Computed values

adsorbed HI + adsorbed O → adsorbed OH + adsorbed I over Mo(110) by optB88-vdW//rev-vdW-DF2 (remark: the same calculation in rev-vdW-DF2 missed its lab check) → reaction barrier referenced to the separately adsorbed reactants 0.12 eV
CH3NC(CH2)O + O → CH3NC(CH)O + OH reaction with all species adsorbed on Ru(10-11) by rev-vdW-DF2 (remark: this method missed its lab check) → reaction barrier referenced to the separately adsorbed reactants 1.41 eV